First-principles data

r²SCAN+rVV10 gives LaTiBiO6 [P312] an atomic volume of 14 Å³/atom. r²SCAN+D3(BJ)-ATM gives InGaO3 [Pcca] (remark: without LO-TO splitting) an ω_max(Γ) of 829 cm^-1. r²SCAN-L gives Mg2PtAl [P63/mmc] an atomic volume of 18 Å³/atom. r²SCAN gives AuPt3 [Pmmm] (in the RhPt3 lattice) a density of electronic states g(E) within roughly 0.2 eV on either side of the Fermi level of 1.209 states/eV per atom, a mean Fermi velocity ⟨vF⟩ of 3.602 10⁵ m/s, an isotropically averaged Drude plasma energy of 6.734 eV and a ρ0λ averaged over transport directions of 5.861 10⁻¹⁶ Ω m². BEEF-vdW gives Ba2P2O7 (barium pyrophosphate) [C2/m] an electron effective mass of 0.54 m_0. r²SCAN predicts that Ga2NP [R3m] (under biaxial strain of +3% in the (0001) plane) has a strain energy of 20.12 meV per atom and an average of the two in-plane principal stresses (tension taken as positive) of 6.574 GPa. SCAN+rVV10 predicts that GePb2 [P3m1] (remark: doubtful: it includes the strain energy of another functional's geometry) has a formation energy from the elements of 0.2 eV per atom. GGA-PBEsol gives Al5As2Sb3 [R-3m] (under biaxial strain of -3% in the (11-20) plane) a density of electronic states g(E) within roughly 0.2 eV on either side of the Fermi level of 0.410 states/eV per atom and an average of the two in-plane principal stresses (tension taken as positive) of -3.668 GPa.